DFT results

* the gas-phase dissociative ionization e⁻ + BMe(PH3) → BMe + PH3⁺ + 2 e⁻: CCSD(T)//ωB97X-D3(BJ) (remark: not checked against measurements; a ground state's spin is unsure) thermochemical reaction threshold ΔE(0 K) 9.82 eV
* B- and P-doped silica glass with B:P:Si = 3:2:14 (simulated as Si28B6P4O75), one Xe atom, one simulation cell's bottleneck, Si7B1O8 ring, centered 1.62 Å from the closest atom of the pristine glass, closest contact Xe···B = 2.68 Å: r2SCAN+rVV10 (remark: not checked against measurements; the glass is a bond-switching model) activation energy of permeability (peak of the lowest-barrier path across the glass, gas-phase reference) 2.95 eV, activation energy for diffusion, from the most stable site to the top of the easiest path through the glass 3.21 eV, ZPE-corrected minus uncorrected permeation barrier 0.02 eV